Calculated properties

[AM05] Pd3Au (I4/mmm, tetragonal): electronic DOS in a window of about ±0.2 eV centered on the Fermi energy = 1.602 states/eV per atom, average band velocity magnitude at EF = 2.474 10⁵ m/s
[mBEEF] W4V5 (P-3m1, trigonal): electronic DOS in a window of about ±0.2 eV centered on the Fermi energy = 0.927 states/eV per atom
[LAK] D022 VNi3 (I4/mmm) (remark: doubtful: the average over energy may be far from the value at the Fermi level itself, and can even change the other way): electronic DOS in a window of about ±0.2 eV centered on the Fermi energy = 0.638 states/eV per atom
[DFT-HSE06] WTa2Ge6 (C222, orthorhombic): electronic DOS in a window of about ±0.2 eV centered on the Fermi energy = 0.195 states/eV per atom
[DFT-HSE06] Al2ZnPtLa (I4mm, tetragonal): electronic DOS in a window of about ±0.2 eV centered on the Fermi energy = 0.487 states/eV per atom
[DFT-HSE06] InSc2S (R-3m, rhombohedral): electronic DOS in a window of about ±0.2 eV centered on the Fermi energy = 0.398 states/eV per atom, average band velocity magnitude at EF = 4.564 10⁵ m/s
[DFT-HSE06] Ta2Al3Pb (Fmmm): electronic DOS in a window of about ±0.2 eV centered on the Fermi energy = 0.216 states/eV per atom, polycrystalline shear modulus in the Voigt-Reuss-Hill approximation = 48.58 GPa, Hill-averaged Young's modulus = 126.1 GPa, Poisson's ratio (Voigt–Reuss–Hill average) = 0.298, vL (polycrystal) = 4.558 km s⁻¹, transverse sound velocity vt of the polycrystalline aggregate = 2.444 km s⁻¹
[LAK] L12 AgPt3 (remark: doubtful): electronic DOS in a window of about ±0.2 eV centered on the Fermi energy = 0.947 states/eV per atom